{"formula": "Al3InSi2S2", "sg": "C2", "xc": "AFQMC", "crystal binding energy relative to isolated atoms [eV per atom]": 4.024}